According to HISS, Mn3Si in Pm-3n (remark: doubtful) has a bulk modulus of 74 GPa.

At the r2SCAN level, Cu2CdGeTe4 in I-42m shows a bulk modulus of 52 GPa.

According to PBEsol, ordered TaW₀.₅Mo₀.₅ in P4/mmm, no. 123 has a bulk modulus of 255 GPa.

At the r2SCAN level, chalcopyrite magnesium germanium phosphide shows a bulk modulus of 72 GPa.

According to PET-OMat-S (machine-learned potential), B4P2BiSb in P-4m2 has a bulk modulus of 114 GPa.

At the PET-OMat-S (machine-learned potential) level, ordered Ta₀.₅Nb₀.₅Mn in P4/mmm, no. 123 shows a bulk modulus of 220 GPa.

According to PBEsol, Mg₂PbGeN₄ in Pmn2₁, no. 31 has a bulk modulus of 130 GPa.

At the PET-OMAD-S (machine-learned potential) level, Ta₂CuCS₂ in P3m1, no. 156 shows a bulk modulus of 160 GPa.

At the PBEsol level, Ti3WNi2 in P4/mmm shows a bulk modulus of 179 GPa.

According to HSEsol, K₃MgCdBiO₆ in C2, no. 5 has a bulk modulus of 93 GPa.

At the PET-OMat-S (machine-learned potential) level, MgLu2GeO6 in R-3 shows a bulk modulus of 121 GPa.

At the HISS+SOC level, La₃CoSn in Pm3̄m, no. 221 shows a bulk modulus of 54 GPa.

At the PET-MAD-S 1.6 (machine-learned potential) level, V₂TaIr in P4₂/mmc, no. 131 shows a bulk modulus of 222 GPa.

According to PBEsol, Pt₇In in Fm3̄m, no. 225 has a bulk modulus of 258 GPa.

At the MACE-MPA-0 (machine-learned potential) level, Bi₂In₂S₃O₃ in P1, no. 1 shows a bulk modulus of 67 GPa.

According to PBEsol, Ta₃Nb₃Cd₃Ag in Amm2, no. 38 has a bulk modulus of 135 GPa.

According to PBEsol, InBiS₂ in R3m, no. 160 has a bulk modulus of 35 GPa.

At the PBEsol level, NbPt in P4/nmm shows a bulk modulus of 235 GPa.

At the PBEsol level, MoNiGe in P6̄m2, no. 187 shows a bulk modulus of 226 GPa.

According to SevenNet-l3i5 (machine-learned potential), Sr₂CuZnO₄ in P4/mmm, no. 123 has a bulk modulus of 67 GPa.

According to MACE-MPA-0 (machine-learned potential), Hf₃InN in Pm3̄m, no. 221 has a bulk modulus of 155 GPa.

At the PBEsol level, Mg2CuGaSe4 in I-42m shows a bulk modulus of 57 GPa.

According to HSE06, CaZnGa₂ in R3̄m, no. 166 has a bulk modulus of 48 GPa.

According to PBEsol, SrBiS₂Cl in C2/m, no. 12 has a bulk modulus of 29 GPa.